Simulation summary

## Pt3Pd2 [I4/mmm], (110) surface, 3.9 Å film
r²SCAN results
vacuum work function: 5.55 eV